DFT results

Formula, Symmetry, System, Functional, Calculated electronic band gap [eV]
GeCSi6, No. 35, -, GFN1-xTB (tight binding), 0.00
(110)-oriented B4CO4 surface, No. 82, 16.1 Å thick layer, HISS, 6.62
EuZn2, Imma, -, HSE06, 0.00
Pd2Au6Al, -, "(100) surface slab, around 14 Å in thickness, indices relative to the ordered structure's axes, outermost Au exchanged for Cu", HSE06, 0.00